First-principles data

Formula  Symmetry  System  Theory  Result
Sc2InAl3N6  #8  -4.5% (001) biaxial strain, out-of-plane dimension fixed  DFT-r2SCAN  mean distance to the nearest neighbour 2.013 Å; shortest distance from N to its first shell of neighbours 1.947 Å; longest distance from N to its first shell of neighbours 2.379 Å
InGa2Al2Sb5  #160  [11-20], [1-100] shear strain component = +5.4%  DFT-PBEsol  mean distance to the nearest neighbour 2.664 Å; shortest distance from In to its first shell of neighbours 2.749 Å; longest distance from In to its first shell of neighbours 2.814 Å
CoPd  #166  -1.5% uniaxial deformation along [0001], cell otherwise fixed  DFT-PBEsol  mean distance to the nearest neighbour 2.585 Å; shortest distance from Pd to its first shell of neighbours 2.585 Å; longest distance from Pd to its first shell of neighbours 2.642 Å
Hg2Zn2S3Te  #156  [1-100], [0001] shear strain component = +4.5%  DFT-PBE  mean distance to the nearest neighbour 2.497 Å; shortest distance from Zn to its first shell of neighbours 2.367 Å; longest distance from Zn to its first shell of neighbours 2.681 Å
AlB5N6  #8  +2.4% (001) biaxial strain, out-of-plane dimension fixed  DFT (LDA)  mean distance to the nearest neighbour 1.583 Å; shortest distance from B to its first shell of neighbours 1.510 Å; longest distance from B to its first shell of neighbours 1.679 Å
ordered Sn0.25Si0.75  #115  +3% (001) biaxial strain, out-of-plane dimension fixed  DFT-PBE  mean distance to the nearest neighbour 2.506 Å; shortest distance from Sn to its first shell of neighbours 2.627 Å; longest distance from Sn to its first shell of neighbours 2.627 Å
Ag3Cu3SnSb  #25  +2% (001) biaxial strain, out-of-plane dimension fixed  DFT-PBEsol  mean distance to the nearest neighbour 2.768 Å; shortest distance from Ag to its first shell of neighbours 2.776 Å; longest distance from Ag to its first shell of neighbours 3.075 Å
ordered Hf0.5Zr0.5S2  -  ultrathin sheet, both in-plane lattice constants changed by +3%  DFT-r2SCAN  mean distance to the nearest neighbour 2.572 Å; height between the outermost atoms 2.784 Å; shortest distance from Zr to its first shell of neighbours 2.589 Å; longest distance from Zr to its first shell of neighbours 2.599 Å